Computed values

formula; system; functional; remark; mean length of the stretching bonds [Å]
α-cristobalite SiO2(101) with 4.9 single silanols per nm²; "band of the Si-O stretch of OH bonded to Si (mixed with the motion of the slab's own bonds; bend of OH bonded to Si; the lower in wavenumber of 2 such; 2 modes per cell) at the reacting site after the step Mg-O-H* + HfCl4 → Mg-O-HfCl3* + HCl (earlier: MgCp2 binds at O-H and loses Cp as CpH, then H2O replaces the grafted group's Cp with OH, releasing CpH), 1.6 nm² cell"; rev-vdW-DF2; the product may have lower forms; 1.643